Crystal, Space group, System, Functional, Remark, Result
Bi1 N9, "P-1, no. 2", -, perturbation theory (r2SCAN), -, clamped-ion permittivity ε_∞ used for AMSET transport calculations 4.2
KTaWO6, Ima2, -, DFT-r2SCAN, -, compression modulus 91 GPa
Ca6 Mn1 O8, "Fm-3m, no. 225", -, DFT-r2SCAN, -, D_calc 3.42 g/cm³; formation energy with respect to competing phases 24 meV/atom; crystal binding energy relative to isolated atoms 5.57 eV per atom
Na2 O2 Pt1, "Immm, no. 71", -, "AMSET without the carriers' screening of phonons (r2SCAN's bands fitted to HSE06's, with spin-orbit coupling)", -, "μ_p at 600 K from AMSET 1 cm²/Vs; (S²σ)_max for hole doping (AMSET, T = 600 K) 5.4 μW/(cm K²); Seebeck coefficient calculated with AMSET at 600 K and a hole concentration of 10¹⁹ cm⁻³ 640 uV/K; p-type zT_max at 600 K for an assumed κ_lat 0.30; AMSET hole mobility along the second-best axis at 600 K 0.0 cm²/Vs; intrinsic hole–polar-phonon scattering rate at 600 K 830.4 per ps"
TiGe2O6, C2/c, -, DFT-r2SCAN, -, ΔE_f -2.3 eV per atom
Na3 O4 V1, "Pmn2_1, no. 31", -, DFT-r2SCAN, -, compression modulus 50 GPa
Sc2GaSn3, Amm2, (001) surface, DFT-r2SCAN, -, surface energy γ 0.7 J/m^2
Ca1 F4 Ra1, "Cmc2_1, no. 36", -, r2SCAN+rVV10, -, ΔE_f -4.1 eV per atom
Ag3 N1 O3 Se1, "R3c, no. 161", (0001) slab, DFT-r2SCAN, may be polar, surface energy γ 0.6 J/m^2
Ca2(O2)Cl2, C2/m, -, DFT-r2SCAN, -, atomic volume 20 Å³ per atom
MgCdZn2Te4, I-42m, -, TASK, -, calculated smallest vertical gap minus fundamental gap at the TASK level 0.00 eV
L10 MnGa, "P4/mmm, no. 123", (100) slab, r2SCAN+rVV10, -, workfunction 4.1 eV
ordered ZnSe0.75S0.25, "I-42m, no. 121", -, r2SCAN+rVV10, -, D_calc 5.09 g/cm³; formation energy with respect to competing phases 5 meV/atom; crystal binding energy relative to isolated atoms 3.10 eV per atom
Ag2 Ge1 Mg1 O4, "I-4, no. 82", -, DFT-HSE06, -, calculated smallest valence-to-conduction band separation at the same k-point 2.21 eV; D_calc 5.63 g/cm³; formation energy with respect to competing phases 20 meV/atom
Hf1 Te4, "P4/mcc, no. 124", -, Boltzmann equation in r2SCAN, "without scattering by electrons; metallic, and in good metals electrons carry most of the heat; the lattice part leaves out scattering by electrons, so may be too high", "κ_e at 300 K (Wiedemann–Franz, r2SCAN) 9.30 W/mK; ratio of maximum to minimum directional lattice thermal conductivity at 300 K from the Boltzmann transport equation with the r2SCAN functional 1.63; lowest directional κ_L at 300 K (r2SCAN, phonon BTE) 2.45 W/mK; mean phonon thermal conductivity at 300 K calculated with the r2SCAN functional 2.97 W/mK"
Gd3GaO6, Cmc21, -, "r2SCAN, with HSE06's ε∞", -, highest zone-centre vibrational frequency including the LO shift 675 cm-1; birefringence in the static limit 0.12